Calculated properties

At the derived from AFQMC on cohesion (with the RPA's size correction) level, rock-salt SrO shows a correlation contribution to E_coh of 1.89 eV/atom. At the r2SCAN+D4 level, the (100) surface of P4Se5 (Pna21) shows a surface energy of 0.15 J/m^2.